{"formula": "Pd₂As", "sg": "Cmc2₁", "case": "+1.5% biaxial strain in the (001) plane", "xc": "PBE", "calculated band gap [eV]": 0.00, "experiment": "unstrained Pd2As (Fe2P type (C22), P-62m): band gap 0 eV (a metal, no gap)"}
{"formula": "GaAl7As8", "sg": "P-4m2", "case": "+3% biaxial strain in the (001) plane, other dimensions held", "xc": "HSE06", "remark": "doubtful: the step to a band edge, which was taken from another method's bands, may not hold here", "calculated band gap [eV]": 1.99}
{"formula": "In₄PSb₃", "sg": "Pmm2", "case": "+2.4% uniaxial strain along [001]", "xc": "optB88-vdW", "calculated band gap [eV]": 0.00}
{"formula": "HfZr2MoO8", "sg": "P-4m2", "xc": "vdW-DF-C09", "remark": "doubtful: the gap is so narrow that the bands may be crossed or inverted", "calculated band gap [eV]": 0.14}